DFT results

Formula & Case & Method & Zero-point correction to the reaction energy (to the separated products) [eV] \\
\hline
hydrogen-passivated (2×1) reconstruction of the silicon (001) surface, outside the reaction site & reaction GeH3* + H* → GeH2* + H2(g) (elimination from an adsorbed fragment; the group's H leaves with the other site's H, and its Ge atom bonds to that site) at the two atoms of one dimer (Si-GeH3 and Si-H), lateral cell area of 2.36 nm² & r2SCAN+rVV10 & -0.15 \\